{"compound": "bare monoclinic HfO2(-111)", "system": "surface Hf atom (bonded to 6 O, and to Cl of the adsorbate; 1.3 Å below the adsorbate-free surface's top heavy atom; one of 4 alike) beside reacted GeCl4 (split into Cl3Ge (on Hf and O) and Cl (on Hf)), coverage 0.76 per nm²", "method": "r2SCAN on r2SCAN+rVV10 geometries", "remark": "other products may be lower", "Bader charge of Hf (ground state) [e]": 2.62, "Bader charge of Hf (with the core hole, counting its charge) [e]": 2.74, "range of the initial-state Hf 4f7/2 shifts over the like atoms (highest less lowest) [eV]": 0.44}